DFT results

rev-vdW-DF2 gives CuAl3Sb2Te2 (P-4m2, #115) a formation energy from the elements of -0.26 eV per atom. DFT (PBEsol) predicts that Nb3Mo2WB6 (C2, #5) has an incompressibility of 307 GPa.